{"compound": "ordered BeGeAs0.5P1.5", "space_group": "C2, #5", "method": "r²SCAN", "largest shear thickness coupling k2 [%]": 0.3, "largest clamped film e31f [C/m²]": 0.18, "largest harvesting figure [GPa]": 0.3}
{"compound": "Mg2InTaN4", "space_group": "I-42m", "method": "r²SCAN", "largest shear thickness coupling k2 [%]": 1.9, "largest clamped film e31f [C/m²]": 0.42, "largest harvesting figure [GPa]": 2.3}
{"compound": "Co2PdRhO6", "space_group": "R3", "method": "r2SCAN+U and HSE06", "largest shear thickness coupling k2 [%]": 1.1, "largest clamped film e31f [C/m²]": 0.52, "largest harvesting figure [GPa]": 2.4}
{"compound": "SrLaPSe", "space_group": "R3m, #160", "method": "r2SCAN+rVV10 and r2SCAN", "largest shear thickness coupling k2 [%]": 0.6, "largest clamped film e31f [C/m²]": 0.22, "largest harvesting figure [GPa]": 0.32}
{"compound": "Na2In2SiS6", "space_group": "Cc, #9", "method": "r²SCAN", "largest shear thickness coupling k2 [%]": 5.8, "largest clamped film e31f [C/m²]": 0.31, "largest harvesting figure [GPa]": 1.3}
{"compound": "HfZr2Ni4Bi4", "space_group": "I-42m", "method": "r²SCAN", "largest shear thickness coupling k2 [%]": 0.2, "largest clamped film e31f [C/m²]": 0.16, "largest harvesting figure [GPa]": 0.12}
{"compound": "Ba2YInTe5", "space_group": "Cmc2_1, #36", "method": "r2SCAN+rVV10 and r2SCAN", "largest shear thickness coupling k2 [%]": 0.9, "largest clamped film e31f [C/m²]": 0.28, "largest harvesting figure [GPa]": 0.64}
{"compound": "ordered In0.125Ga0.875As", "space_group": "F-43m, #216", "method": "r²SCAN", "largest shear thickness coupling k2 [%]": 0.8, "largest clamped film e31f [C/m²]": 0.23, "largest harvesting figure [GPa]": 0.4}
{"compound": "BiMg2GaO6", "space_group": "R3, #146", "method": "r²SCAN", "largest shear thickness coupling k2 [%]": 2.3, "largest clamped film e31f [C/m²]": 0.49, "largest harvesting figure [GPa]": 2.1}
{"compound": "Zn2Mn3O8", "space_group": "P6_3mc, #186", "method": "r2SCAN+U and HSE06", "largest shear thickness coupling k2 [%]": 0.0, "largest clamped film e31f [C/m²]": 0.19, "largest harvesting figure [GPa]": 0.44}
{"compound": "Zn3TeO6", "space_group": "R3", "method": "r²SCAN", "largest shear thickness coupling k2 [%]": 2.6, "largest clamped film e31f [C/m²]": 0.71, "largest harvesting figure [GPa]": 4.5}
{"compound": "langasite-type STGS", "method": "r²SCAN", "largest shear thickness coupling k2 [%]": 3.3, "largest clamped film e31f [C/m²]": 0.57, "largest harvesting figure [GPa]": 3.2}
{"compound": "Ti2Ni2GaSb", "space_group": "I-42d, #122", "method": "r²SCAN", "largest shear thickness coupling k2 [%]": 0.8, "largest clamped film e31f [C/m²]": 0.47, "largest harvesting figure [GPa]": 0.88}
{"compound": "BaCaMgBi2", "space_group": "Cmc2_1, #36", "method": "r2SCAN+rVV10 and r2SCAN", "largest shear thickness coupling k2 [%]": 2.1, "largest clamped film e31f [C/m²]": 0.46, "largest harvesting figure [GPa]": 1.2}
{"compound": "ZrTi2O6", "space_group": "P1, #1", "method": "r²SCAN", "largest shear thickness coupling k2 [%]": 0.5, "largest clamped film e31f [C/m²]": 0.59, "largest harvesting figure [GPa]": 0.68}
{"compound": "Mg2InPN4", "space_group": "Pmn21", "method": "r²SCAN", "largest shear thickness coupling k2 [%]": 7.5, "largest clamped film e31f [C/m²]": 1.02, "largest harvesting figure [GPa]": 11.2}
{"compound": "stannite Cu2ZnGeS4", "space_group": "I-42m", "method": "r²SCAN", "largest shear thickness coupling k2 [%]": 0.2, "largest clamped film e31f [C/m²]": 0.10, "largest harvesting figure [GPa]": 0.1}
{"compound": "La3CdAlS7", "space_group": "P6_3, #173", "method": "r²SCAN", "largest shear thickness coupling k2 [%]": 17.4, "largest clamped film e31f [C/m²]": 1.28, "largest harvesting figure [GPa]": 6.9}
{"compound": "huntite-type yttrium chromium borate", "method": "r2SCAN+U and HSE06", "largest shear thickness coupling k2 [%]": 7.3, "largest clamped film e31f [C/m²]": 1.12, "largest harvesting figure [GPa]": 14.2}
{"compound": "ordered Hg0.25Cd0.75Te", "space_group": "I-42m, #121", "method": "r2SCAN+rVV10 and r2SCAN", "largest shear thickness coupling k2 [%]": 0.4, "largest clamped film e31f [C/m²]": 0.10, "largest harvesting figure [GPa]": 0.1}
{"compound": "MgIn2Te2Se2", "space_group": "C2, #5", "method": "r2SCAN+rVV10 and r2SCAN", "largest shear thickness coupling k2 [%]": 2.1, "largest clamped film e31f [C/m²]": 0.22, "largest harvesting figure [GPa]": 0.55}
{"compound": "Cd3Te2Se", "space_group": "Cc, #9", "method": "r2SCAN+rVV10 and r2SCAN", "largest shear thickness coupling k2 [%]": 0.9, "largest clamped film e31f [C/m²]": 0.14, "largest harvesting figure [GPa]": 0.2}
{"compound": "ordered W0.75Mo0.25Te0.5Se1.5", "space_group": "P-6m2, #187", "method": "r2SCAN+rVV10 and r2SCAN", "largest shear thickness coupling k2 [%]": 0.1, "largest clamped film e31f [C/m²]": 0.11, "largest harvesting figure [GPa]": 0.08}
{"compound": "GdNiSb", "space_group": "F-43m", "method": "r2SCAN and HSE06", "largest shear thickness coupling k2 [%]": 1.8, "largest clamped film e31f [C/m²]": 0.47, "largest harvesting figure [GPa]": 1.4}
{"compound": "Bi12GeO20", "space_group": "I23, #197", "method": "r²SCAN", "largest shear thickness coupling k2 [%]": 12.3, "largest clamped film e31f [C/m²]": 1.48, "largest harvesting figure [GPa]": 6.3}
{"compound": "stillwellite-type BaBAsO5", "method": "r²SCAN", "largest shear thickness coupling k2 [%]": 0.9, "largest clamped film e31f [C/m²]": 0.27, "largest harvesting figure [GPa]": 0.9}
{"compound": "La2GeMoO8", "space_group": "I-4, #82", "method": "r²SCAN", "largest shear thickness coupling k2 [%]": 16.0, "largest clamped film e31f [C/m²]": 1.55, "largest harvesting figure [GPa]": 16.0}
{"compound": "BaSrMgAsP", "space_group": "Cmc2_1, #36", "method": "r2SCAN+rVV10 and r2SCAN", "largest shear thickness coupling k2 [%]": 10.4, "largest clamped film e31f [C/m²]": 0.84, "largest harvesting figure [GPa]": 5.1}
{"compound": "CuSc5S8", "space_group": "F-43m, #216", "method": "r²SCAN", "largest shear thickness coupling k2 [%]": 0.1, "largest clamped film e31f [C/m²]": 0.08, "largest harvesting figure [GPa]": 0.05}
{"compound": "Se2S", "space_group": "P21", "method": "r2SCAN+rVV10 and r2SCAN", "largest shear thickness coupling k2 [%]": 2.5, "largest clamped film e31f [C/m²]": 0.14, "largest harvesting figure [GPa]": 0.3}
{"compound": "MnPtHfO6", "space_group": "P4_2nm, #102", "method": "r2SCAN+U and HSE06", "largest shear thickness coupling k2 [%]": 0.5, "largest clamped film e31f [C/m²]": 0.40, "largest harvesting figure [GPa]": 1.1}
{"compound": "LaYO2Te", "space_group": "I4mm, #107", "method": "r²SCAN", "largest shear thickness coupling k2 [%]": 20.3, "largest clamped film e31f [C/m²]": 1.41, "largest harvesting figure [GPa]": 8.7}